amorphous Si3N4 with 4.3 NH2 and 4.3 NH per nm², reaction Mo(CO)6 → MoC6O6(NH2)* (in which the surface's Si-N bond parts, with what it took from the surface in brackets) at a full inhibitor layer of acetic acid (bound by AcOH + NH2* → C2H3O2* + NH3; 4.3 per nm²), less one molecule per cell,, 1.16 nm² cell, gas at 10 Pa by transition-state theory on HSE06-D3(BJ)//r2SCAN+rVV10 (remark: not checked against measurements; its edge-sharing tetrahedra may be unusually reactive; one patch of a glass that a learned potential made; the slab has a lower form; with estimated vibrations) -> log10 of the net turnover frequency in s⁻¹ at 150 °C, neglecting competing reactions -11.8, log10 of the net turnover frequency in s⁻¹ at 250 °C, neglecting competing reactions -9.6, log10 of the net turnover frequency in s⁻¹ at 350 °C, neglecting competing reactions -8.3
a-WO3 with 4.1 OH/nm² (W native oxide model), reaction Mo(C6H6)2 → Mo(C6H6)* + C6H6, A = 1.46 nm² per cell by optB88-vdW//r2SCAN+rVV10 (remark: r2SCAN+rVV10 missed its lab check on barriers; a lower path may exist; a structure isn't fully relaxed; from a constrained structure, not a true saddle; may be too low, as electrons probably enter the slab's coarsely sampled conduction band; one patch of a glass that a learned potential made) -> ETS − E(separated reactants) -0.59 eV